Calculated properties

According to PBEsol ΔSCF on r²SCAN+rVV10 geometries, a Si atom (bonded to 2 H and 2 N, and to 2 Ru of the surface) of intact adsorbed SiH2(NHtBu)2 on Ru(0001) with 1 ML of H in fcc sites (areal coverage of 0.63 per square nanometer) (remark: its lab check passed, but had no case like this; at best metastable, as a reacted form is lower) has a core-level Si 2p3/2 binding energy (from the Fermi level, calibrated to one measured line) of 100.68 eV.